Calculated properties

Calculations on SnHgCs2S4 (#70) with PBE yield a crystallographic density Dx of 4.00 g/cm^3, an energy relative to the most stable decomposition products of 17 meV/atom and a cohesion energy of 2.88 eV per atom.

With r²SCAN, we obtain for rubidium sesquioxide (#43) a crystallographic density Dx of 3.64 g/cm^3, an energy relative to the most stable decomposition products of -4 meV/atom, a cohesion energy of 3.02 eV per atom and an electronic density of states at the Fermi level N(EF) of 0.44 per eV per atom. As measured, Rb4(O2)3 (I-43d) has a density of 3.53 g/cm³ (273 K).

Calculations on CuLi3 (#166) with r²SCAN yield a crystallographic density Dx of 2.30 g/cm^3, an energy relative to the most stable decomposition products of 91 meV/atom, a cohesion energy of 2.08 eV per atom and an electronic density of states at the Fermi level N(EF) of 0.34 per eV per atom.

Calculations on Fe3Sc2As (#194) with r²SCAN yield a crystallographic density Dx of 6.19 g/cm^3, an energy relative to the most stable decomposition products of 146 meV/atom, a cohesion energy of 4.62 eV per atom and an electronic density of states at the Fermi level N(EF) of 0.67 per eV per atom.

With r2SCAN+rVV10, we obtain for silver bismuth telluride (#123) a crystallographic density Dx of 8.10 g/cm^3, an energy relative to the most stable decomposition products of 120 meV/atom, a cohesion energy of 2.76 eV per atom and an electronic density of states at the Fermi level N(EF) of 0.28 per eV per atom. Measurements on AgBiTe2 (phase not stated) find a density of 8.14 g/cm³ (X-ray density).

With r2SCAN+rVV10, we obtain for sodium trifluoroberyllate (#19) a crystallographic density Dx of 2.61 g/cm^3, an energy relative to the most stable decomposition products of 24 meV/atom and a cohesion energy of 4.87 eV per atom.

Calculations on ZnK2O2 (#72) with PBE yield a crystallographic density Dx of 3.32 g/cm^3, an energy relative to the most stable decomposition products of 23 meV/atom and a cohesion energy of 3.12 eV per atom. Measurements on ZnK2O2 (Ibam) find a density of 3.45 g/cm³ (single crystal, X-ray density).

Calculations on Cu2KF5 (#139) with r²SCAN yield a crystallographic density Dx of 4.15 g/cm^3 and a cohesion energy of 3.74 eV per atom.

With r²SCAN, we obtain for Cd4AgPd4Gd (#83) a crystallographic density Dx of 10.41 g/cm^3, an energy relative to the most stable decomposition products of 22 meV/atom, a cohesion energy of 3.22 eV per atom and an electronic density of states at the Fermi level N(EF) of 0.39 per eV per atom.

With PBE, we obtain for zirconium monochloride (#166) a crystallographic density Dx of 4.10 g/cm^3, an energy relative to the most stable decomposition products of -43 meV/atom, a cohesion energy of 5.14 eV per atom and an electronic density of states at the Fermi level N(EF) of 0.26 per eV per atom.

With r²SCAN, we obtain for BiPbCsF6 (#46) a crystallographic density Dx of 5.07 g/cm^3, an energy relative to the most stable decomposition products of 91 meV/atom and a cohesion energy of 3.83 eV per atom.

With r²SCAN, we obtain for MnSr2SbO6 (#225) a crystallographic density Dx of 6.00 g/cm^3, an energy relative to the most stable decomposition products of 16 meV/atom, a cohesion energy of 5.11 eV per atom and an electronic density of states at the Fermi level N(EF) of 0.15 per eV per atom.

Calculations on titanium dioxide-II with PBE yield a crystallographic density Dx of 4.22 g/cm^3, an energy relative to the most stable decomposition products of 33 meV/atom and a cohesion energy of 6.86 eV per atom. In experiments on it, the density is 4.329 g/cm³ (TiO2 II (α-PbO2 type)). In experiments on TiO2 (phase not stated), the cohesive energy is 1913 kJ/mol, or 6.609 eV per atom (enthalpy of atomisation at 298.15 K).

Calculations on PdNa2 (#129) with PBE yield a crystallographic density Dx of 3.47 g/cm^3, an energy relative to the most stable decomposition products of 133 meV/atom, a cohesion energy of 1.91 eV per atom and an electronic density of states at the Fermi level N(EF) of 0.22 per eV per atom.

Calculations on cobalt dioxide (#58) with r2SCAN+U yield a crystallographic density Dx of 6.03 g/cm^3 and an electronic density of states at the Fermi level N(EF) of 0.021 per eV per atom.

Calculations on FeCeSiH (#129) with r²SCAN yield a crystallographic density Dx of 6.02 g/cm^3, a cohesion energy of 4.47 eV per atom and an electronic density of states at the Fermi level N(EF) of 0.58 per eV per atom.

Calculations on KHgF3 (Pnma) with r2SCAN+rVV10 yield a crystallographic density Dx of 5.85 g/cm^3 and a cohesion energy of 3.07 eV per atom.

With r2SCAN+rVV10, we obtain for RaS·8H2O (#38) a crystallographic density Dx of 3.10 g/cm^3, an energy relative to the most stable decomposition products of 28 meV/atom and a cohesion energy of 3.64 eV per atom.

Calculations on Fe6Mn2C (#225) with r²SCAN yield a crystallographic density Dx of 7.69 g/cm^3, an energy relative to the most stable decomposition products of 191 meV/atom, a cohesion energy of 4.51 eV per atom and an electronic density of states at the Fermi level N(EF) of 0.51 per eV per atom.

Calculations on GaCdSr (#187) with r²SCAN yield a crystallographic density Dx of 5.54 g/cm^3, an energy relative to the most stable decomposition products of 57 meV/atom, a cohesion energy of 2.34 eV per atom and an electronic density of states at the Fermi level N(EF) of 0.43 per eV per atom.

Calculations on ScIn (P4/mmm) with r²SCAN yield a crystallographic density Dx of 5.96 g/cm^3, an energy relative to the most stable decomposition products of -65 meV/atom, a cohesion energy of 3.77 eV per atom and an electronic density of states at the Fermi level N(EF) of 0.54 per eV per atom.

With r²SCAN, we obtain for CoK2I4 (#121) a crystallographic density Dx of 2.62 g/cm^3, an energy relative to the most stable decomposition products of 79 meV/atom and a cohesion energy of 2.67 eV per atom.

With r²SCAN, we obtain for B2 CoTi (#221) (non-spin-polarized) a crystallographic density Dx of 6.90 g/cm^3, a cohesion energy of 4.95 eV per atom and an electronic density of states at the Fermi level N(EF) of 1.41 per eV per atom.

With r²SCAN, we obtain for SnCo4MnHf2 (#227) a crystallographic density Dx of 11.02 g/cm^3, an energy relative to the most stable decomposition products of -4 meV/atom, a cohesion energy of 5.13 eV per atom and an electronic density of states at the Fermi level N(EF) of 0.20 per eV per atom.